Relaxed structures from a DFT study of SiH3SiH2 adsorbed on Si-terminated NbSi2(10-12) precovered with 5.2 I per nm²

They can include metastable forms and reference structures, such as a clean host or a free molecule. Learned potentials proposed many of the starting structures, and made any amorphous part.

A slab (H5I8Nb27Si62), relaxed in rev-vdW-DF2 with the first 45 atoms held:
102
Lattice="14.3393 0 0 -4.658 10.7008 0 0 0 25" pbc="T T F"
Si 10.837 1.617 6
Si 6.56 2.243 6.037
Si -0.275 5.184 6
Si 9.787 5.81 6.037
Si 2.952 8.751 6
Si -1.325 9.377 6.037
Si 13.782 0.504 6.487
Si 2.67 4.071 6.487
Si 5.897 7.638 6.487
Nb 8.364 0.541 6.881
Si 4.105 1.081 6.863
Nb 11.592 4.108 6.881
Si 7.332 4.648 6.863
Nb 0.479 7.674 6.881
Si 10.559 8.215 6.863
Nb 0.284 2.986 7.313
Nb 3.511 6.553 7.313
Nb 6.738 10.12 7.313
Nb 1.702 0.082 7.744
Nb 4.929 3.648 7.744
Nb 8.156 7.215 7.744
Si 9.119 3.031 7.763
Si -1.993 6.598 7.763
Si 1.234 10.165 7.763
Si 12.238 1.901 8.138
Si 1.126 5.468 8.138
Si 4.353 9.035 8.138
Si 6.803 2.023 8.588
Si 2.526 2.649 8.626
Si 10.03 5.59 8.588
Si 5.753 6.216 8.626
Si -1.082 9.157 8.588
Si 8.981 9.783 8.626
Si 9.748 0.911 9.076
Si -1.364 4.478 9.076
Si 1.863 8.045 9.076
Nb 4.331 0.947 9.47
Si 0.071 1.487 9.451
Nb 7.558 4.514 9.47
Si 3.298 5.054 9.451
Nb 10.785 8.081 9.47
Si 6.525 8.621 9.451
Nb 10.589 3.393 9.901
Nb -0.523 6.96 9.901
Nb 2.704 10.526 9.901
Nb 12.009 0.501 10.281
Si 5.09 3.431 10.315
Nb 0.902 4.058 10.287
Si 8.319 6.999 10.327
Nb 4.124 7.632 10.285
Si -2.785 10.575 10.334
Si 8.217 2.297 10.7
Si 11.449 5.865 10.704
Si 0.332 9.431 10.718
Si 12.835 3.068 11.147
Si 4.952 10.199 11.146
Si 5.914 5.983 11.238
Si 1.727 6.626 11.151
Si 9.14 9.545 11.234
Si 2.719 2.423 11.294
Si 8.959 4.883 11.747
Si 5.705 1.337 11.756
Si -2.151 8.443 11.757
Nb 0.272 1.387 11.991
Nb 3.512 4.944 11.999
Nb 6.729 8.522 11.997
Si 10.471 1.851 12.18
Si -0.643 5.419 12.171
Si 2.589 8.983 12.181
Nb 6.568 3.777 12.422
Nb 9.802 7.341 12.442
Nb 3.341 0.19 12.478
Nb 7.994 0.817 12.825
Nb 11.227 4.38 12.835
Nb 0.124 7.932 12.846
Si 12.263 0.34 12.902
Si 1.147 3.915 12.907
Si 4.379 7.475 12.909
Si 7.437 6.317 13.111
Si -3.682 9.891 13.106
Si 4.225 2.758 13.226
Si 8.901 3.118 13.503
Si -2.202 6.677 13.517
Si 1.016 10.248 13.498
Si -1.168 2.83 13.735
Si 2.08 6.388 13.734
Si 5.306 9.998 13.727
H 2.96 0.188 14.493
Si 3.171 1.696 14.991
H 1.764 2.192 15.034
I 6.361 5.081 15.107
I 9.61 8.66 15.117
I 6.906 0.522 15.529
I 10.125 4.053 15.548
I -0.951 7.568 15.569
I -0.836 2.166 16.18
I 2.51 5.667 16.157
I 5.716 9.348 16.158
Si 3.873 1.528 17.234
H 4.953 2.51 17.539
H 4.324 0.149 17.583
H 2.657 1.863 18.037

A slab (H5I8Nb27Si62), relaxed in rev-vdW-DF2 with the first 45 atoms held:
102
Lattice="14.3393 0 0 -4.658 10.7008 0 0 0 25" pbc="T T F"
Si 10.837 1.617 6
Si 6.56 2.243 6.037
Si -0.275 5.184 6
Si 9.787 5.81 6.037
Si 2.952 8.751 6
Si -1.325 9.377 6.037
Si 13.782 0.504 6.487
Si 2.67 4.071 6.487
Si 5.897 7.638 6.487
Nb 8.364 0.541 6.881
Si 4.105 1.081 6.863
Nb 11.592 4.108 6.881
Si 7.332 4.648 6.863
Nb 0.479 7.674 6.881
Si 10.559 8.215 6.863
Nb 0.284 2.986 7.313
Nb 3.511 6.553 7.313
Nb 6.738 10.12 7.313
Nb 1.702 0.082 7.744
Nb 4.929 3.648 7.744
Nb 8.156 7.215 7.744
Si 9.119 3.031 7.763
Si -1.993 6.598 7.763
Si 1.234 10.165 7.763
Si 12.238 1.901 8.138
Si 1.126 5.468 8.138
Si 4.353 9.035 8.138
Si 6.803 2.023 8.588
Si 2.526 2.649 8.626
Si 10.03 5.59 8.588
Si 5.753 6.216 8.626
Si -1.082 9.157 8.588
Si 8.981 9.783 8.626
Si 9.748 0.911 9.076
Si -1.364 4.478 9.076
Si 1.863 8.045 9.076
Nb 4.331 0.947 9.47
Si 0.071 1.487 9.451
Nb 7.558 4.514 9.47
Si 3.298 5.054 9.451
Nb 10.785 8.081 9.47
Si 6.525 8.621 9.451
Nb 10.589 3.393 9.901
Nb -0.523 6.96 9.901
Nb 2.704 10.526 9.901
Nb 12.011 0.506 10.287
Si 5.095 3.434 10.323
Nb 0.899 4.069 10.284
Si 8.322 6.995 10.332
Nb 4.126 7.638 10.285
Si -2.792 10.569 10.324
Si 8.228 2.291 10.701
Si 11.447 5.859 10.711
Si 0.341 9.431 10.705
Si 12.833 3.07 11.149
Si 2.685 2.414 11.238
Si 5.915 5.981 11.239
Si 1.724 6.638 11.15
Si 9.139 9.551 11.244
Si 4.952 10.211 11.153
Si 5.736 1.312 11.748
Si -2.152 8.456 11.742
Si 8.969 4.852 11.773
Nb 0.275 1.389 11.989
Nb 3.503 4.956 11.994
Nb 6.727 8.525 11.995
Si 10.432 1.894 12.211
Si -0.627 5.43 12.185
Si 2.594 8.998 12.185
Nb 3.353 0.209 12.436
Nb 6.58 3.774 12.427
Nb 9.797 7.346 12.447
Nb 8.006 0.835 12.84
Nb 0.121 7.955 12.84
Si 12.243 0.375 12.903
Si 1.164 3.929 12.905
Nb 11.261 4.399 12.864
Si 4.388 7.492 12.904
Si 4.214 2.755 13.101
Si 7.434 6.317 13.109
Si -3.665 9.899 13.105
Si -2.194 6.709 13.501
Si 1.036 10.254 13.522
Si 8.886 3.161 13.634
Si -1.117 2.862 13.714
Si 2.12 6.466 13.737
Si 5.318 10.002 13.732
H 11.418 4.492 14.871
I 3.15 1.529 15.11
I 6.306 5.085 15.099
I 9.597 8.697 15.108
Si 9.95 4.208 15.412
I 6.922 0.485 15.572
I -0.965 7.598 15.561
H 9.442 5.571 15.752
I 5.725 9.207 16.127
I -0.733 2.283 16.17
I 2.511 5.802 16.167
H 10.324 1.49 17.082
Si 10.086 2.929 17.369
H 8.716 3.094 17.957
H 11.085 3.474 18.332

A slab (H5I8Nb27Si62), relaxed in rev-vdW-DF2 with the first 45 atoms held:
102
Lattice="14.3393 0 0 -4.658 10.7008 0 0 0 25" pbc="T T F"
Si 10.837 1.617 6
Si 6.56 2.243 6.037
Si -0.275 5.184 6
Si 9.787 5.81 6.037
Si 2.952 8.751 6
Si -1.325 9.377 6.037
Si 13.782 0.504 6.487
Si 2.67 4.071 6.487
Si 5.897 7.638 6.487
Nb 8.364 0.541 6.881
Si 4.105 1.081 6.863
Nb 11.592 4.108 6.881
Si 7.332 4.648 6.863
Nb 0.479 7.674 6.881
Si 10.559 8.215 6.863
Nb 0.284 2.986 7.313
Nb 3.511 6.553 7.313
Nb 6.738 10.12 7.313
Nb 1.702 0.082 7.744
Nb 4.929 3.648 7.744
Nb 8.156 7.215 7.744
Si 9.119 3.031 7.763
Si -1.993 6.598 7.763
Si 1.234 10.165 7.763
Si 12.238 1.901 8.138
Si 1.126 5.468 8.138
Si 4.353 9.035 8.138
Si 6.803 2.023 8.588
Si 2.526 2.649 8.626
Si 10.03 5.59 8.588
Si 5.753 6.216 8.626
Si -1.082 9.157 8.588
Si 8.981 9.783 8.626
Si 9.748 0.911 9.076
Si -1.364 4.478 9.076
Si 1.863 8.045 9.076
Nb 4.331 0.947 9.47
Si 0.071 1.487 9.451
Nb 7.558 4.514 9.47
Si 3.298 5.054 9.451
Nb 10.785 8.081 9.47
Si 6.525 8.621 9.451
Nb 10.589 3.393 9.901
Nb -0.523 6.96 9.901
Nb 2.704 10.526 9.901
Nb 12.009 0.502 10.285
Si 5.094 3.433 10.325
Nb 0.898 4.066 10.279
Si 8.32 6.998 10.326
Nb 4.128 7.641 10.296
Si -2.793 10.566 10.326
Si 8.227 2.3 10.7
Si 11.452 5.862 10.703
Si 0.337 9.429 10.705
Si 12.835 3.063 11.146
Si 1.726 6.635 11.146
Si 2.686 2.412 11.239
Si 5.915 5.983 11.248
Si 9.138 9.544 11.24
Si 4.96 10.216 11.169
Si 5.724 1.316 11.749
Si 8.963 4.875 11.748
Si -2.148 8.443 11.751
Nb 0.273 1.384 11.996
Nb 3.503 4.953 11.994
Nb 6.733 8.523 11.995
Si 10.478 1.839 12.201
Si -0.633 5.416 12.175
Si 2.587 8.991 12.176
Nb 3.347 0.206 12.439
Nb 6.576 3.777 12.437
Nb 9.814 7.335 12.43
Nb 7.991 0.821 12.824
Nb 11.234 4.379 12.838
Nb 0.123 7.944 12.842
Si 12.265 0.326 12.909
Si 1.16 3.911 12.896
Si 4.374 7.5 12.928
Si 4.214 2.757 13.11
Si 7.453 6.325 13.108
Si -3.672 9.885 13.106
Si 8.915 3.11 13.513
Si -2.19 6.674 13.513
Si 1.025 10.249 13.507
Si -1.109 2.891 13.733
Si 2.083 6.406 13.726
Si 5.295 9.954 13.76
I 3.164 1.514 15.111
I 6.391 5.08 15.113
I 9.669 8.599 15.121
I 6.929 0.466 15.565
I 10.162 4.034 15.556
I -0.932 7.574 15.564
I 2.469 5.635 16.129
Si 5.775 10.016 16.096
I -0.656 2.29 16.17
H 7.26 9.924 16.254
H 10.053 0.71 16.501
H 5.36 7.162 17.499
H 3.383 8.57 17.727
Si 4.872 8.558 17.701
H 5.379 9.039 19.025

A slab (H5I8Nb27Si62), relaxed in rev-vdW-DF2 with the first 45 atoms held:
102
Lattice="14.3393 0 0 -4.658 10.7008 0 0 0 25" pbc="T T F"
Si 10.837 1.617 6
Si 6.56 2.243 6.037
Si -0.275 5.184 6
Si 9.787 5.81 6.037
Si 2.952 8.751 6
Si -1.325 9.377 6.037
Si 13.782 0.504 6.487
Si 2.67 4.071 6.487
Si 5.897 7.638 6.487
Nb 8.364 0.541 6.881
Si 4.105 1.081 6.863
Nb 11.592 4.108 6.881
Si 7.332 4.648 6.863
Nb 0.479 7.674 6.881
Si 10.559 8.215 6.863
Nb 0.284 2.986 7.313
Nb 3.511 6.553 7.313
Nb 6.738 10.12 7.313
Nb 1.702 0.082 7.744
Nb 4.929 3.648 7.744
Nb 8.156 7.215 7.744
Si 9.119 3.031 7.763
Si -1.993 6.598 7.763
Si 1.234 10.165 7.763
Si 12.238 1.901 8.138
Si 1.126 5.468 8.138
Si 4.353 9.035 8.138
Si 6.803 2.023 8.588
Si 2.526 2.649 8.626
Si 10.03 5.59 8.588
Si 5.753 6.216 8.626
Si -1.082 9.157 8.588
Si 8.981 9.783 8.626
Si 9.748 0.911 9.076
Si -1.364 4.478 9.076
Si 1.863 8.045 9.076
Nb 4.331 0.947 9.47
Si 0.071 1.487 9.451
Nb 7.558 4.514 9.47
Si 3.298 5.054 9.451
Nb 10.785 8.081 9.47
Si 6.525 8.621 9.451
Nb 10.589 3.393 9.901
Nb -0.523 6.96 9.901
Nb 2.704 10.526 9.901
Nb 12.011 0.501 10.281
Si 5.085 3.454 10.338
Nb 0.897 4.065 10.285
Si 8.31 7 10.316
Nb 4.139 7.634 10.316
Si -2.807 10.559 10.315
Si 8.22 2.29 10.709
Si 11.444 5.858 10.696
Si 0.336 9.419 10.689
Si 12.83 3.068 11.148
Si 4.956 10.196 11.141
Si 2.658 2.391 11.214
Si 1.733 6.61 11.169
Si 9.139 9.548 11.21
Si 5.974 6.024 11.304
Si 5.762 1.265 11.71
Si 8.939 4.886 11.736
Si -2.153 8.426 11.727
Nb 0.268 1.388 12.004
Nb 6.756 8.543 12.008
Si 2.554 9.002 12.12
Si 10.461 1.859 12.203
Nb 3.531 4.946 12.191
Si -0.645 5.417 12.179
Nb 3.347 0.162 12.401
Nb 9.8 7.343 12.392
Nb 6.542 3.74 12.457
Nb 8.011 0.797 12.828
Nb 11.206 4.385 12.825
Nb 0.107 7.95 12.833
Si 12.313 0.408 12.896
Si 1.135 3.912 12.912
Si 4.19 2.589 13.043
Si 4.427 7.664 12.96
Si -3.683 9.86 13.076
Si 7.493 6.325 13.238
Si 8.848 3.137 13.515
Si -2.222 6.676 13.497
Si 1.02 10.239 13.514
Si -1.077 2.994 13.748
Si 2.265 6.824 13.809
Si 5.487 10.279 13.761
H 3.474 5.098 14.06
H 6.478 3.744 14.344
Si 5.075 4.704 14.517
I 3.095 1.376 15.077
I 9.57 8.616 15.086
Si 6.492 6.347 15.361
I 6.944 0.432 15.545
I 10.059 4.123 15.528
I -0.98 7.582 15.538
H 4.552 3.864 15.638
H 6.051 7.656 15.908
I -0.565 2.607 16.21
I 6.041 10.446 16.253
H 7.255 5.581 16.405
I 2.66 6.639 16.352

A slab (H5I8Nb27Si62), relaxed in rev-vdW-DF2 with the first 45 atoms held:
102
Lattice="14.3393 0 0 -4.658 10.7008 0 0 0 25" pbc="T T F"
Si 10.837 1.617 6
Si 6.56 2.243 6.037
Si -0.275 5.184 6
Si 9.787 5.81 6.037
Si 2.952 8.751 6
Si -1.325 9.377 6.037
Si 13.782 0.504 6.487
Si 2.67 4.071 6.487
Si 5.897 7.638 6.487
Nb 8.364 0.541 6.881
Si 4.105 1.081 6.863
Nb 11.592 4.108 6.881
Si 7.332 4.648 6.863
Nb 0.479 7.674 6.881
Si 10.559 8.215 6.863
Nb 0.284 2.986 7.313
Nb 3.511 6.553 7.313
Nb 6.738 10.12 7.313
Nb 1.702 0.082 7.744
Nb 4.929 3.648 7.744
Nb 8.156 7.215 7.744
Si 9.119 3.031 7.763
Si -1.993 6.598 7.763
Si 1.234 10.165 7.763
Si 12.238 1.901 8.138
Si 1.126 5.468 8.138
Si 4.353 9.035 8.138
Si 6.803 2.023 8.588
Si 2.526 2.649 8.626
Si 10.03 5.59 8.588
Si 5.753 6.216 8.626
Si -1.082 9.157 8.588
Si 8.981 9.783 8.626
Si 9.748 0.911 9.076
Si -1.364 4.478 9.076
Si 1.863 8.045 9.076
Nb 4.331 0.947 9.47
Si 0.071 1.487 9.451
Nb 7.558 4.514 9.47
Si 3.298 5.054 9.451
Nb 10.785 8.081 9.47
Si 6.525 8.621 9.451
Nb 10.589 3.393 9.901
Nb -0.523 6.96 9.901
Nb 2.704 10.526 9.901
Nb 11.998 0.495 10.278
Si 5.072 3.43 10.315
Si 8.321 7.008 10.32
Nb 4.125 7.627 10.289
Si -2.808 10.597 10.33
Nb 0.907 4.071 10.356
Si 8.207 2.294 10.706
Si 11.401 5.869 10.686
Si 0.339 9.414 10.72
Si 1.754 6.673 11.13
Si 4.952 10.206 11.138
Si 12.853 3.072 11.211
Si 5.964 5.988 11.189
Si 9.153 9.556 11.22
Si 2.709 2.428 11.315
Si 5.699 1.355 11.707
Si 8.954 4.909 11.709
Si -2.129 8.44 11.747
Nb 0.24 1.364 12.042
Nb 3.585 4.991 11.958
Si -0.8 5.407 12.038
Nb 6.725 8.529 11.992
Si 2.623 8.975 12.117
Si 10.445 1.842 12.165
Nb 3.365 0.157 12.448
Nb 6.564 3.792 12.409
Nb 9.804 7.353 12.433
Nb 11.173 4.392 12.837
Si 12.204 0.192 12.885
Nb 7.974 0.835 12.903
Si 4.445 7.469 12.881
Nb 0.185 7.893 12.885
Si 1.29 4.851 12.991
Si 7.436 6.332 13.108
Si -3.662 9.884 13.111
Si 4.227 2.807 13.255
Si 8.859 3.178 13.469
Si -2.219 6.679 13.508
Si 0.996 10.273 13.51
Si 5.133 9.827 13.697
Si 12.49 2.362 13.829
Si 2.384 6.776 13.945
H 2.871 0.117 14.319
I 0.871 2.805 14.587
H 8.364 0.934 14.745
Si 4.132 1.12 14.825
I 6.24 5.137 15.072
I 9.628 8.641 15.126
Si 6.726 0.883 15.274
I 9.931 4.327 15.508
I -0.939 7.509 15.564
H 6.624 2.191 16.001
I 5.288 9.038 16.11
H 3.616 1.136 16.232
I 12.251 1.416 16.243
H 2.213 10.5 16.296
I 2.635 6.025 16.356

A slab (H5I8Nb27Si62), relaxed in rev-vdW-DF2 with the first 45 atoms held:
102
Lattice="14.3393 0 0 -4.658 10.7008 0 0 0 25" pbc="T T F"
Si 10.837 1.617 6
Si 6.56 2.243 6.037
Si -0.275 5.184 6
Si 9.787 5.81 6.037
Si 2.952 8.751 6
Si -1.325 9.377 6.037
Si 13.782 0.504 6.487
Si 2.67 4.071 6.487
Si 5.897 7.638 6.487
Nb 8.364 0.541 6.881
Si 4.105 1.081 6.863
Nb 11.592 4.108 6.881
Si 7.332 4.648 6.863
Nb 0.479 7.674 6.881
Si 10.559 8.215 6.863
Nb 0.284 2.986 7.313
Nb 3.511 6.553 7.313
Nb 6.738 10.12 7.313
Nb 1.702 0.082 7.744
Nb 4.929 3.648 7.744
Nb 8.156 7.215 7.744
Si 9.119 3.031 7.763
Si -1.993 6.598 7.763
Si 1.234 10.165 7.763
Si 12.238 1.901 8.138
Si 1.126 5.468 8.138
Si 4.353 9.035 8.138
Si 6.803 2.023 8.588
Si 2.526 2.649 8.626
Si 10.03 5.59 8.588
Si 5.753 6.216 8.626
Si -1.082 9.157 8.588
Si 8.981 9.783 8.626
Si 9.748 0.911 9.076
Si -1.364 4.478 9.076
Si 1.863 8.045 9.076
Nb 4.331 0.947 9.47
Si 0.071 1.487 9.451
Nb 7.558 4.514 9.47
Si 3.298 5.054 9.451
Nb 10.785 8.081 9.47
Si 6.525 8.621 9.451
Nb 10.589 3.393 9.901
Nb -0.523 6.96 9.901
Nb 2.704 10.526 9.901
Nb 12.012 0.497 10.308
Si 5.074 3.437 10.317
Nb 0.892 4.074 10.346
Si 8.325 7.005 10.319
Nb 4.129 7.626 10.297
Si -2.819 10.591 10.355
Si 8.203 2.289 10.718
Si 11.385 5.879 10.674
Si 0.342 9.417 10.729
Si 1.759 6.685 11.124
Si 4.963 10.178 11.141
Si 12.851 3.057 11.237
Si 5.987 5.988 11.207
Si 2.664 2.415 11.261
Si 9.183 9.557 11.283
Si 8.877 4.866 11.674
Si -2.136 8.489 11.736
Si 5.741 1.303 11.756
Nb 0.257 1.342 12.004
Nb 3.574 4.997 11.966
Si -0.811 5.41 12
Nb 6.76 8.518 12.004
Si 10.399 1.816 12.085
Si 2.627 8.988 12.119
Nb 3.373 0.185 12.45
Nb 6.564 3.76 12.459
Nb 9.797 7.273 12.495
Nb 11.118 4.46 12.829
Si 12.223 0.281 12.937
Nb 8.028 0.798 12.863
Si 4.485 7.474 12.899
Nb 0.18 7.868 12.88
Si 1.269 4.946 12.989
Si 4.23 2.775 13.096
Si 7.351 6.363 13.277
Si -3.716 9.862 13.3
Si -2.181 6.74 13.45
Si 1.07 10.199 13.504
Si 8.874 3.175 13.62
Si 5.283 9.907 13.746
Si 12.187 2.434 13.968
Si 2.442 6.835 13.976
H 6.029 3.586 14.283
H 9.779 7.321 14.391
I 0.434 2.927 14.6
Si 9.635 5.627 14.609
H 11.206 4.754 14.661
Si 7.327 4.622 14.814
I 3.526 1.398 15.173
I 7.084 0.304 15.592
I -0.983 7.503 15.562
I 9.963 9.912 15.785
H 9.81 5.834 16.086
I 5.783 8.957 16.066
H 6.885 4.602 16.237
I 2.842 6.049 16.338
I 11.339 2.095 16.354

A slab (I8Nb27Si60), relaxed in rev-vdW-DF2 with the first 45 atoms held:
95
Lattice="14.3393 0 0 -4.658 10.7008 0 0 0 25" pbc="T T F"
Si 10.837 1.617 6
Si 6.56 2.243 6.037
Si -0.275 5.184 6
Si 9.787 5.81 6.037
Si 2.952 8.751 6
Si -1.325 9.377 6.037
Si 13.782 0.504 6.487
Si 2.67 4.071 6.487
Si 5.897 7.638 6.487
Nb 8.364 0.541 6.881
Si 4.105 1.081 6.863
Nb 11.592 4.108 6.881
Si 7.332 4.648 6.863
Nb 0.479 7.674 6.881
Si 10.559 8.215 6.863
Nb 0.284 2.986 7.313
Nb 3.511 6.553 7.313
Nb 6.738 10.12 7.313
Nb 1.702 0.082 7.744
Nb 4.929 3.648 7.744
Nb 8.156 7.215 7.744
Si 9.119 3.031 7.763
Si -1.993 6.598 7.763
Si 1.234 10.165 7.763
Si 12.238 1.901 8.138
Si 1.126 5.468 8.138
Si 4.353 9.035 8.138
Si 6.803 2.023 8.588
Si 2.526 2.649 8.626
Si 10.03 5.59 8.588
Si 5.753 6.216 8.626
Si -1.082 9.157 8.588
Si 8.981 9.783 8.626
Si 9.748 0.911 9.076
Si -1.364 4.478 9.076
Si 1.863 8.045 9.076
Nb 4.331 0.947 9.47
Si 0.071 1.487 9.451
Nb 7.558 4.514 9.47
Si 3.298 5.054 9.451
Nb 10.785 8.081 9.47
Si 6.525 8.621 9.451
Nb 10.589 3.393 9.901
Nb -0.523 6.96 9.901
Nb 2.704 10.526 9.901
Nb 12.011 0.498 10.285
Si 5.083 3.421 10.319
Nb 0.897 4.067 10.289
Si 8.32 7.003 10.329
Nb 4.128 7.64 10.292
Si -2.799 10.569 10.312
Si 8.22 2.296 10.705
Si 11.454 5.864 10.708
Si 0.34 9.429 10.705
Si 2.715 2.436 11.225
Si 12.84 3.06 11.153
Si 5.912 5.978 11.24
Si 1.733 6.624 11.155
Si 4.946 10.208 11.155
Si 9.149 9.553 11.262
Si 5.719 1.345 11.726
Si 8.951 4.876 11.756
Si -2.163 8.448 11.764
Nb 0.295 1.387 12.002
Nb 3.52 4.928 12.029
Nb 6.725 8.53 11.999
Si 10.468 1.854 12.181
Si -0.632 5.425 12.174
Si 2.559 9.009 12.204
Nb 3.354 0.215 12.381
Nb 6.549 3.773 12.431
Nb 9.806 7.337 12.447
Nb 7.985 0.825 12.841
Nb 11.234 4.377 12.84
Nb 0.118 7.951 12.843
Si 12.281 0.362 12.911
Si 1.19 3.934 12.914
Si 4.385 7.527 12.909
Si 7.438 6.327 13.102
Si -3.652 9.905 13.139
Si 4.096 2.618 13.217
Si 8.902 3.115 13.517
Si -2.198 6.674 13.52
Si 0.959 10.306 13.53
Si -1.024 2.972 13.745
Si 2.163 6.52 13.737
Si 5.33 10.044 13.741
I 6.381 5.094 15.099
I 9.613 8.618 15.121
I 6.842 0.579 15.557
I 10.183 3.981 15.563
I -0.935 7.545 15.567
I -0.49 2.345 16.145
I 2.607 5.891 16.16
I 5.765 9.431 16.171
